Computed values

## Hf4Si2CN [P-3m1]
HSE06 results
remark: doubtful: it includes the strain energy of another functional's geometry
energy of formation: -0.99 eV/atom